Calculated properties

* HfTiCN (I-4m2, #119): HSE06 hybrid DFT cell volume per atom 11.0 Å^3/atom
* ordered Hf0.5Zr0.5Au (P4mm, #99): PET-OMAD-S (machine-learned potential) elastic modulus C44 82.34 GPa, Poisson's ratio (Voigt–Reuss–Hill average) 0.307, speed of sound (longitudinal, polycrystalline) 3.888 km s⁻¹, aggregate shear-wave velocity V_S 2.053 km s⁻¹, Debye characteristic temperature from elastic data 255.8 K